DFT results

crystal; space group; system; method; remark; result
monoclinic SnGeSi6; Pm, #6; +1.5% shear, axes [100] and [001]; CHGNet 0.3.0 (machine-learned potential); -; "energy relative to the unstrained cell 0.154 meV/atom; shear stress 0.155 GPa"
tetragonal BaAu2GaGe; I-4m2, #119; -2.25% equibiaxial strain in (110); SevenNet-0 (machine-learned potential); -; "energy relative to the unstrained cell 4.565 meV/atom; mean in-plane stress, positive in tension -1.357 GPa"
rhombohedral Cs4ZnP2; R-3m, #166; +0.8% equibiaxial strain in (0001); DFT (PBEsol); -; "energy relative to the unstrained cell 0.532 meV/atom; mean in-plane stress, positive in tension 0.256 GPa"
orthorhombic Ta2O5; Cmmm, #65; (001) biaxial strain, ε_∥ = +2%, ε_⊥ = 0; PET-OMAD-S (machine-learned potential); -; "energy relative to the unstrained cell 18.43 meV/atom; mean in-plane stress, positive in tension 10.20 GPa"
hexagonal Hf2N2Se; P6_3/mmc, #194; -0.75% equibiaxial strain in (0001); PET-OMat-S (machine-learned potential); -; "energy relative to the unstrained cell 1.797 meV/atom; mean in-plane stress, positive in tension -2.563 GPa"
cadmoselite (CdSe); -; +1% equibiaxial strain in (10-10); PBEsol+D3(BJ); -; "energy relative to the unstrained cell 1.125 meV/atom; mean in-plane stress, positive in tension 0.680 GPa"
zinc-blende CdS; F-43m, #216; +6.75% shear, axes [001] and [110]; DFT (r2SCAN); -; "energy relative to the unstrained cell 9.326 meV/atom; shear stress 1.750 GPa"
tetragonal Hf2Ge; I4/mcm, #140; uniaxially strained by +3% along [100]; hybrid DFT (HSE06); -; "energy relative to the unstrained cell 10.94 meV/atom; uniaxial stress, positive in tension 6.261 GPa"
tetragonal MoO2; -; +1.2% shear, axes [110] and [001]; SevenNet-l3i5 (machine-learned potential); -; "energy relative to the unstrained cell 0.078 meV/atom; shear stress 0.231 GPa"
tetragonal GaAl2P2As; I-4m2, #119; +4.5% equibiaxial strain in (001); PBEsol+D3(BJ); -; "energy relative to the unstrained cell 29.43 meV/atom; mean in-plane stress, positive in tension 4.828 GPa"
hexagonal CdTe; -; +0.75% equibiaxial strain in (11-20); DFT (r2SCAN); -; "energy relative to the unstrained cell 0.581 meV/atom; mean in-plane stress, positive in tension 0.466 GPa"
GeSiO4; Cmmm; +3% shear strain between [001] and [100]; DFT (r2SCAN); -; "energy relative to the unstrained cell 5.592 meV/atom; shear stress 6.966 GPa"
monoclinic Zn2CdHgS3Se; Pm, #6; -2.4% equibiaxial strain in (001); DFT (PBEsol); -; "energy relative to the unstrained cell 8.107 meV/atom; mean in-plane stress, positive in tension -2.387 GPa"
In2PbGeTe2; Cm; +1% biaxial strain in the (001) plane; rVV10; -; "energy relative to the unstrained cell 1.357 meV/atom; mean in-plane stress, positive in tension 0.595 GPa"
tetragonal Ga2SbS4; I4/m, #87; +0.8% equibiaxial strain in (001); MACE-MPA-0 (machine-learned potential); -; "energy relative to the unstrained cell 0.295 meV/atom; mean in-plane stress, positive in tension 0.223 GPa"
cubic Ca3PBr3; Pm-3m, #221; -1.5% strain along the [001] axis, no transverse cell relaxation; DFT (r2SCAN); -; "energy relative to the unstrained cell 2.013 meV/atom; uniaxial stress, positive in tension -1.539 GPa"
Y6MoO12; R-3; +3% uniaxial strain along [11-20]; DFT (r2SCAN); -; "energy relative to the unstrained cell 5.883 meV/atom; uniaxial stress, positive in tension 4.539 GPa"
scheelite-type BaMoO4; I4_1/a, #88; +2.4% strain along the [100] axis, no transverse cell relaxation; DFT (PBEsol); -; "energy relative to the unstrained cell 2.745 meV/atom; uniaxial stress, positive in tension 2.197 GPa"
hexagonal GeC; P-6m2, #187; -1% equibiaxial strain in (0001); DFT-LDA; -; "energy relative to the unstrained cell 4.466 meV/atom; mean in-plane stress, positive in tension -5.318 GPa"
tetragonal Cu2GaBTe4; I-4, #82; uniaxially strained by -1% along [100]; DFT (PBEsol); -; "energy relative to the unstrained cell 0.452 meV/atom; uniaxial stress, positive in tension -0.602 GPa"
monoclinic Ga3AlN2P2; Cm, #8; uniaxially strained by +1.5% along [010]; AM05; -; "energy relative to the unstrained cell 1.991 meV/atom; uniaxial stress, positive in tension 2.639 GPa"
B2 PdAl; Pm-3m, #221; +1.2% equibiaxial strain in (001); DFT (r2SCAN); doubtful: the k-mesh, or the interpolation on it, may be too coarse; "energy relative to the unstrained cell 0.781 meV/atom; mean in-plane stress, positive in tension 1.147 GPa"
monoclinic InGaAl4N3P3; Cm, #8; uniaxially strained by -1.5% along [100]; r2SCAN+D4; -; "energy relative to the unstrained cell 1.910 meV/atom; uniaxial stress, positive in tension -2.591 GPa"
tetragonal TiGeO4; I-4m2, #119; (001) biaxial strain, ε_∥ = +2.4%, ε_⊥ = 0; DFT (PBEsol); -; "energy relative to the unstrained cell 15.83 meV/atom; mean in-plane stress, positive in tension 9.396 GPa"